Si, substitutional W atom (W<sub>Si</sub>), net charge: -1, unpaired electrons: 1
functional: r2SCAN meta-GGA
displacement of W from the lattice site: 0.00 Å